First-principles data

Crystal & Case & Functional & Remark & Arrhenius E$_{a}$ of the reaction from the adsorbed state at 250 °C [eV] & log10 of the first-order rate constant for reaction of the adsorbed species, in s⁻¹, at 250 °C & log10 of the backward rate constant (s⁻¹) at 250 °C & log10 of the fraction of impinging molecules that react at 250 °C \\
\hline
amorphous SiO2 with 4.1 OH per nm² & reaction [C2H2O2]H* + RuO4 → [C2H2O2]ORuO2(OH)* at a full inhibitor layer of acetic acid (bound by AcOH + OH* → C2H3O2* + H2O; 3.4 per nm²), less one molecule per cell,, 1.45 nm² cell, gas at 10 Pa & transition-state theory on optB88-vdW//r²SCAN+rVV10 & not checked against measurements; one patch of a glass that a learned potential made; the slab has a lower form; with estimated vibrations & 1.21 & -0.6 & -4.1 & -11.7 \\